DFT results

[LAK on r²SCAN geometries] amorphous InGaZnO4, In atom (bonded to 5 O; 3.91 Å from the defect) at interstitial H (charge -1; as a hydroxyl; nearest metals Zn at 2.2 Å, Ga at 2.2 Å, Ga at 2.6 Å, Zn at 2.8 Å and In at 3.1 Å) (remark: such values missed their lab check, which had only other elements; a learned potential made the glass; metals trap two of the electrons, and in HSE06 such forms are almost never as stable as charge +1; includes a lasting rearrangement of the glass): quadrupole coupling constant C_Q of ¹¹⁵In = -193 MHz